gas-phase ion-pair formation e⁻ + Hacnac → acnac⁺ (rearranged) + H⁻ + e⁻, parent molecule: 4-methylamino-3-penten-2-one, acnac: the neutral radical of the 4-methylamino-3-penten-2-onato ligand
functional: r2SCAN-D4//ωB97X-D3(BJ)
remark: not checked against measurements
thermodynamic threshold energy at 0 K: 9.38 eV